Computed values

At the HSE06@PBE level, I substituting for Br (site 1 of 2) in Li2BrCl (Imma) (1 in 8) shows a calculated width of the largest electronic gap close to E_F of 5.746 eV and a calculated energy gap between occupied and unoccupied states of 5.746 eV. At the PBE level, indium monosulfide (Pnnm, No. 58) shows a formation energy of -0.50 eV per atom. Measurements on InS (Pnnm) find a formation enthalpy of -33 kcal/mol, or -0.716 eV/atom (298 K). According to PBE, Hf2SnGeSi4O16 (P-4m2) has an average electron effective mass of 0.46 m₀. According to r2SCAN, a Ta substitutional on Sr (Ta_Sr) in SrPt2 (Fd-3m, No. 227) (1 in 8) has a ΔE_sub of 3.54 eV. According to rev-vdW-DF2, a (100)-oriented film of germanium telluride (about 12 Å thick) has an a-axis lattice constant of 4.230 Å, a cell length b of 4.310 Å, an avg. NN distance r_NN of 2.779 Å and a vertical height h between the lowest and highest atoms of 9.136 Å. According to PET-MAD-S 1.6 (machine-learned potential), LiBC5 (Amm2, No. 38) has a wavenumber of the lowest-lying optical phonon at the Brillouin zone centre (negative if imaginary) of 235.7 cm^-1. According to PET-MAD-S 1.6 (machine-learned potential), Ga2Al2Sb3As (Fmm2, No. 42) has an atomic volume of 27.5 Å³/atom. According to PBE, Ga2AlAs2Sb(100) surface (Imm2, No. 44) (4.2 Å film) has an avg. NN distance r_NN of 2.476 Å, an extent of the slab's atomic coordinates along the surface normal of 3.757 Å and a minimum distance between any two atoms of 2.421 Å. At the GFN1-xTB (tight binding) level, a N substitutional on C (N_C) (site 2 of 2) in Si3CGe2 (Cm, No. 8) (1 in 6) shows a density of states N(E) averaged over approximately E_F ± 0.4 eV of 0.131 states/eV per atom. At the PBE level, RbNaTiF6 (F-43m, No. 216) shows an atomic volume of 17.1 Å³/atom. According to HSE06@PBE, Al5PAs3Sb(010) surface (Cm, No. 8) (8.1 Å film) has a calculated E_g^dir of 1.848 eV. According to PET-OMat-S (machine-learned potential), YRu2Si2 (I4/mmm, No. 139) has an atomic volume of 16.7 Å³/atom. At the PBEsol level, the (010) surface of Cu3AlIn2O6 (C2/m) (4.7 Å film) shows a surface energy σ of 1.12 J m⁻². According to PET-OMAD-S (machine-learned potential), CsKNa2Se2 (P-4m2, No. 115) has a highest Γ-point phonon frequency of the simulation cell of 156.8 cm^-1. According to PBE+D3, CdAl (R-3m, No. 166) has a formation energy of 0.11 eV per atom. At the rigid-ion Morse (force field) level, scandium aluminate (R-3, No. 148) shows an elastic stiffness coefficient c44 of 102.4 GPa, a Poisson's ratio from the Hill-averaged bulk and shear moduli of 0.309, an isotropic aggregate V_P of 9.736 km s⁻¹, a transverse elastic wave velocity in the polycrystal of 5.118 km s⁻¹ and a θ_D from elastic constants of 789.9 K. Measurements on ScAlO3 (Pnma) find a longitudinal speed of sound of 9.25 km/s (polycrystal, bulk density 4.15 g/cm3). Measurements on ScAlO3 (perovskite, Pnma) find a transverse speed of sound of 5.72 km/s (isotropic aggregate value). According to r2SCAN, Mg3ZnSnSiO8 (R3m, No. 160) has a highest Γ-point phonon frequency of the simulation cell of 797.8 cm^-1 and a ΔE_mix vs. F-43m Mg4SnSiO8 and F-43m Zn4SnSiO8 of -2.575 meV atom⁻¹. According to PBE+D3(BJ), In substituting for Nb in NbWSe3Te (P3m1) (1 in 4) has a ΔE_sub of 2.67 eV. According to PBE, ordered Sn0.25Ge0.75O2 (P2/m, No. 10) has a calculated band gap of 0.88 eV. According to PBEsol, C substituting for N (site 3 of 3) in Y2ScIn3N6 (C2) (16.7% C) has an a-axis lattice constant of 5.839 Å, a cell length b of 9.912 Å, a cell parameter along the c axis of 5.844 Å, a mean distance between the dopant and its 6 nearest neighbours of 2.383 Å and a per-atom volume change ΔV/V_0 of 1.820 %. According to PBE, a (0001)-oriented film of niobium disilicide (about 9 Å thick, with V for the outermost Nb) has a vacuum work function of 4.21 eV. At the MACE-MPA-0 (machine-learned potential) level, GST(010) surface (Cm, No. 8) (9.0 Å film) shows a surface energy σ of 0.14 J m⁻². At the PBE level, HfSnSi2O8 (Fmm2) (remark: doubtful: it includes the strain energy of another functional's geometry) shows a ΔE_mix vs. Fmmm HfSiO4 and Fmmm SnSiO4 of -17.23 meV atom⁻¹. At the PBEsol level, InBP2 (R3m, No. 160) shows a formation energy of 0.15 eV per atom. According to r2SCAN, ilmenite-type nickel titanate(10-11) surface (8.4 Å film) has an ionization potential of 6.14 eV. According to SevenNet-0 (machine-learned potential), MgSnSiO5 (Amm2, No. 38) has a shear modulus (VRH average) of 65.12 GPa, an E_VRH of 171.8 GPa, a highest Γ-point phonon frequency of the simulation cell of 826.8 cm^-1, a Poisson's ratio from the Hill-averaged bulk and shear moduli of 0.319, an isotropic aggregate V_P of 7.372 km s⁻¹ and a transverse elastic wave velocity in the polycrystal of 3.801 km s⁻¹. According to HSE06, Al2NP(11-20) surface (P3m1, No. 156) (5.2 Å film) has an ionization potential of 5.86 eV. According to PBE, palladium diarsenide(001) surface (Pa-3, No. 205) (9.1 Å film) has an avg. NN distance r_NN of 2.474 Å, an extent of the slab's atomic coordinates along the surface normal of 7.168 Å and a minimum distance between any two atoms of 2.455 Å. According to PBEsol, the (11-20) surface of Y2Sc2Si3 (P-6m2) (9.4 Å film) has an avg. NN distance r_NN of 2.636 Å, an extent of the slab's atomic coordinates along the surface normal of 7.873 Å and a minimum distance between any two atoms of 2.501 Å. According to PBE+D3(BJ), a two-dimensional (2D) nanosheet of WTeS (C2/m, No. 12) (1 layer) has an orientationally averaged effective hole mass (harmonic average) of 1.773 m₀. According to PBEsol, CsAg3S2(100) surface (C2/m, No. 12) (14.6 Å film) has a CBM depth below vacuum of 3.56 eV. According to PBE, HfSn2S6 (R-3, No. 148) (remark: doubtful: it includes the strain energy of another functional's geometry) has a formation energy of -0.72 eV per atom.